Calculations on atomic oxygen adsorbed on the Si–Ti-terminated (210) surface of TiSi (axes b < c < a, the most weakly bound atom of an adsorbed layer of 10.3 O atoms/nm² (10 per cell), with the others left on the surface, most stable site) with rev-vdW-DF2 yield a vibrational frequency of O in the fixed host (lowest of three modes) of 312 cm⁻¹, a vibrational frequency of O in the fixed host (middle of three modes) of 433 cm⁻¹ and a vibrational frequency of O in the fixed host (highest of three modes) of 569 cm⁻¹. With rev-vdW-DF2, we obtain for the activated complex for oxygen diffusion into the (010) face of NiSi terminated by nickel and silicon (axes b < a < c, the most weakly bound atom of an adsorbed layer of 10.4 O atoms/nm² (6 per cell), with the others left on the surface, between its most stable site up to 2.15 Å deep and that 2.15 to 4.3 Å deep) a vibrational frequency of O in the fixed host (lower of two modes across the path) of 492 cm⁻¹ and a vibrational frequency of O in the fixed host (higher of two modes across the path) of 669 cm⁻¹. With rev-vdW-DF2, we obtain for atomic oxygen adsorbed on the Al–Ru-terminated (110) surface of RuAl (weakest-bound of 8 O_ads per cell (10.5 nm⁻²), lowest-energy site, the rest coadsorbed) a vibrational frequency of O in the fixed host (lowest of three modes) of 397 cm⁻¹, a vibrational frequency of O in the fixed host (middle of three modes) of 468 cm⁻¹ and a vibrational frequency of O in the fixed host (highest of three modes) of 537 cm⁻¹. With rev-vdW-DF2, we obtain for O* on Sc-terminated ScSi(010) (axes c < a < b, 1.7 O atoms/nm², most stable site) a vibrational frequency of O in the fixed host (lowest of three modes) of 180 cm⁻¹, a vibrational frequency of O in the fixed host (middle of three modes) of 421 cm⁻¹ and a vibrational frequency of O in the fixed host (highest of three modes) of 492 cm⁻¹. Calculations on the activated complex for oxygen diffusion into the (110) face of IrAl terminated by aluminum and iridium (5.9 O/nm² (3/cell), weakest-bound adatom, surface ↔ subsurface (≤ 2.15 Å deep), most stable site of each, rest on the surface) with rev-vdW-DF2 (remark: rough, as the saddle is mainly a motion of other atoms; the saddle leads to a state with another adatom moved) yield a vibrational frequency of O in the fixed host (lower of two modes across the path) of 439 cm⁻¹ and a vibrational frequency of O in the fixed host (higher of two modes across the path) of 532 cm⁻¹. With r2SCAN, we obtain for an extra O atom in amorphous W50Si20N30 (in one cell, at the most stable site, with nearby atoms W 2.04, W 2.05, W 2.07, W 2.18 Å away) (remark: a learned potential made the glass) a vibrational frequency of O in the fixed host (lowest of three modes) of 493 cm⁻¹, a vibrational frequency of O in the fixed host (middle of three modes) of 557 cm⁻¹ and a vibrational frequency of O in the fixed host (highest of three modes) of 588 cm⁻¹.